Simulation summary

Formula  Case  Method  Remark  ¹¹⁵In quadrupolar coupling constant C_Q [MHz]
amorphous In-Zn mixed oxide with a molar In-to-Zn ratio of 2:1  In atom (bonded to 4 O; to 5 O without the defect; 1.98 Å from the defect) at an O vacancy (charge 0; the missing O was bonded to 3 In; nearest metals In at 1.6 Å, In at 2.0 Å, In at 2.4 Å, Zn at 3.1 Å and In at 3.5 Å)  LAK on r2SCAN geometries  such values missed their lab check, which had only other elements; a learned potential made the glass  135